Simulation summary

Task: estimate the r²SCAN+SOC result for electrons as charge carriers in ThRh2B2C (#139) (remark: The undoped crystal's own electrons and holes change the coefficient by 10 μV/K or more up to 10²¹ per cm³ at 300 K, up to 10²¹ at 600 K and up to 10²¹ at 900 K, and the second set's often at heavier doping and lower temperature too. Those values, of which some even have their sign reversed, hang on the overlap, and on giving electrons and holes the same relaxation time. r2SCAN can close a real gap).
Answer: maximum S²σ/τ at 300 K 0.27 ×10¹⁰ W/(m K² s), maximum S²σ/τ at 600 K 0.37 ×10¹⁰ W/(m K² s) and maximum S²σ/τ at 900 K 0.35 ×10¹⁰ W/(m K² s)

Q: What does HSE06+SOC give for electrons in Zn2Sn2AsP3 (C2)?
A: The largest ratio of power factor to scattering time at 300 K with a thermopower of at least 100 μV/K in magnitude is 1.2 ×10¹⁰ W/(m K² s) and the largest ratio of power factor to scattering time at 600 K with a thermopower of at least 100 μV/K in magnitude is 55 ×10¹⁰ W/(m K² s).